crystal & symmetry & case & theory & remark & result \\
\hline
Ge5Si & P31m & P substituting for Si, 1 in 6 & hybrid DFT (HSE06) & doubtful & substitution energy 0.6 eV \\
NaGaSe2 & I-42d & - & DFT (PBEsol) & - & highest phonon frequency at q = 0 for the cell used in the calculation 260.5 cm^-1; Voigt–Reuss–Hill shear modulus 8.82 GPa; aggregate Young's modulus Y (VRH) 23.98 GPa; Poisson's ratio from the Hill-averaged bulk and shear moduli 0.359; longitudinal wave velocity of the polycrystalline aggregate 3.182 km s⁻¹; shear sound speed (polycrystalline) 1.492 km s⁻¹ \\
Nb2Zn3Ga & R-3m, rhombohedral & niobium-site scandium, 1 in 8 & DFT (r2SCAN) & - & a 5.005 Å; c 12.49 Å; mean dopant–neighbour distance over the 16 closest atoms 3.014 Å; change in cell volume per atom 1.205 % \\
Ti3InS6 & R-3, rhombohedral & indium-site scandium, 1 in 4 & DFT (r2SCAN) & doubtful & N(E) within ~0.4 eV of E_F 0.569 states/eV per atom \\